DFT results

Pt3AuZn4 in #123, (110) surface plane, 6.0 Å thin film / HISS (remark: doubtful) / near-Fermi-level density of states (DOS, window half-width ≈ 0.2 eV): 0.253 states/eV per atom
Ru2Co3 in Immm / HISS / theoretical bandgap: 0.00 eV
TiAl3 in C2/m, Sc substituting for Ti, 1 in 9 / GGA-PBEsol (remark: doubtful: it relaxed to a cell whose proportions differ from the given one's by over 8%) / substitution energy E_sub: 0.28 eV
SrCoTeO5 in #15 / r²SCAN / atomic volume: 13.6 Å³/atom
PbClBr in #62, bismuth incorporated on the lead sublattice, on 1 of 8 sublattice sites / HSE / substitution energy E_sub: 2.01 eV
LiAgPbMnCl6 in #146 / r²SCAN / effective mass of electrons: 1.54 m₀
FeZn2 in #141, (001) surface plane, 16.3 Å thin film / GGA-PBEsol / vacuum work function: 4.57 eV
Rb2NiF5 in #123, cesium incorporated on the rubidium sublattice, on 1 of 8 sublattice sites / GGA-PBEsol (remark: doubtful) / substitution energy E_sub: 0.02 eV
SnSi6 in #12, neutral native silicon interstitial, supercell size: 42 atoms, chemical potential limit: Sn-rich / BEEF-vdW (remark: doubtful: it includes the strain energy of another functional's geometry) / formation enthalpy: 3.45 eV
Zr4O in #148, neutral native zirconium interstitial, supercell size: 30 atoms, chemical potential limit: Zr-rich / r²SCAN / formation enthalpy: 3.07 eV
Rh2NiGa3 in #123, neutral rhodium monovacancy, vs. pure elements, 24 atoms/cell / TPSS (remark: doubtful: it includes the strain energy of another functional's geometry) / formation enthalpy: 1.52 eV
Ba2SbSnP in P21/m, (100) surface, 7.4 Å film / PET-OMAD-S (machine-learned potential) / γ_surf: 0.24 J/m²